Simulation summary

optB88-vdW run on InGa2As3 (P3m1, No. 156), (11-20) face, 8.2 Å film finished: electron affinity χ = 3.9 eV
rSCAN run on Mg2Ge, (111) film, about 11 Å thick finished: electron affinity χ = 2.7 eV
rev-vdW-DF2 run on TiS2 (P63/mmc), sheet, 2 layers finished: electron affinity χ = 6.3 eV
rev-vdW-DF2 run on 1T-PtSe2 (P-3m1), sheet, 1 layer finished: electron affinity χ = 4.4 eV
PBE0@PBE run on zinc-blende SiGe (F-43m, No. 216), (110) face, 3.9 Å film, hydrogen-capped finished: electron affinity χ = 2.2 eV
r²SCAN run on HgSnCO (R3m), (11-20) surface, 7.2 Å film finished: electron affinity χ = 4.7 eV
LDA run on r-BN (R3m), sheet, 4 layers (remark: doubtful) finished: electron affinity χ = 2.2 eV; vs observed: BN (cubic, F-43m): electron affinity -0.3 eV
r²SCAN run on In2GaP3 (Imm2), (010) surface, 6.1 Å film finished: electron affinity χ = 4.3 eV
r2SCAN+rVV10 run on HfZrPtS6, neutral S on the Pt site in a sheet, 36-atom cell (remark: doubtful) finished: electron affinity χ = 5.1 eV
HSEsol run on Sn3SSe5, sheet (remark: doubtful) finished: electron affinity χ = 5.0 eV
HSE03 run on ScTaO4 (C2/c, No. 15), (010) face, 16.2 Å film finished: electron affinity χ = 2.6 eV
GGA-PBE run on GeBi2Se2Te2, sheet finished: electron affinity χ = 5.0 eV